With r²SCAN shifted to the HSE06 gap, we obtain for orthorhombic CaSc₂Se₄ (No. 63) a calculated energy difference ΔE (absorption onset minus band gap) of 0.71 eV, an absorption threshold for vertical transitions at α = 10 μm⁻¹ of 2.88 eV, an absorption coefficient at 589 nm from direct transitions of 2.5 per μm and a photovoltaic efficiency limit of a 0.5 μm film from direct optical transitions of 13.0 %.

Calculations on ZnAl4As4Se (R3m) with r²SCAN shifted to the HSE06 gap yield a calculated energy difference ΔE (absorption onset minus band gap) of 0.52 eV, an absorption threshold for vertical transitions at α = 10 μm⁻¹ of 3.66 eV, an absorption coefficient at 589 nm from direct transitions of 0.00 per μm and a photovoltaic efficiency limit of a 0.5 μm film from direct optical transitions of 7.7 %.

Calculations on trigonal LiTlRuBr₆ (No. 149) with r²SCAN+rVV10 shifted to the HSE06 gap yield a calculated energy difference ΔE (absorption onset minus band gap) of 0.00 eV, an absorption threshold for vertical transitions at α = 10 μm⁻¹ of 1.10 eV, an absorption coefficient at 589 nm from direct transitions of 15 per μm and a photovoltaic efficiency limit of a 0.5 μm film from direct optical transitions of 31.8 %.

With r²SCAN+rVV10 shifted to the HSE06 gap, we obtain for orthorhombic Cs₂ZnCrS₄ (No. 70) a calculated energy difference ΔE (absorption onset minus band gap) of 0.03 eV, an absorption threshold for vertical transitions at α = 10 μm⁻¹ of 2.65 eV, an absorption coefficient at 589 nm from direct transitions of 0.00 per μm and a photovoltaic efficiency limit of a 0.5 μm film from direct optical transitions of 12.8 %.

Calculations on orthorhombic Ca₂AcCuS₄ (No. 63) with r²SCAN shifted to the HSE06 gap yield a calculated energy difference ΔE (absorption onset minus band gap) of 0.64 eV, an absorption threshold for vertical transitions at α = 10 μm⁻¹ of 4.14 eV, an absorption coefficient at 589 nm from direct transitions of 0.00 per μm and a photovoltaic efficiency limit of a 0.5 μm film from direct optical transitions of 5.4 %.

Calculations on monoclinic Zn₃TeS₂ (No. 9) with r²SCAN shifted to the HSE06 gap yield a calculated energy difference ΔE (absorption onset minus band gap) of 0.15 eV, an absorption threshold for vertical transitions at α = 10 μm⁻¹ of 3.85 eV, an absorption coefficient at 589 nm from direct transitions of 0.00 per μm and a photovoltaic efficiency limit of a 0.5 μm film from direct optical transitions of 8.5 %.

Calculations on monoclinic Na₂ZrTeS₂ (No. 12) with r²SCAN shifted to the HSE06 gap yield a calculated energy difference ΔE (absorption onset minus band gap) of 0.37 eV, an absorption threshold for vertical transitions at α = 10 μm⁻¹ of 2.50 eV, an absorption coefficient at 589 nm from direct transitions of 2.2 per μm and a photovoltaic efficiency limit of a 0.5 μm film from direct optical transitions of 17.0 %.

Calculations on triclinic BeSc₆Br₁₀ (No. 2) with r²SCAN+rVV10 shifted to the HSE06 gap yield a calculated energy difference ΔE (absorption onset minus band gap) of 0.13 eV, an absorption threshold for vertical transitions at α = 10 μm⁻¹ of 0.62 eV, an absorption coefficient at 589 nm from direct transitions of 21 per μm and a photovoltaic efficiency limit of a 0.5 μm film from direct optical transitions of 12.9 %.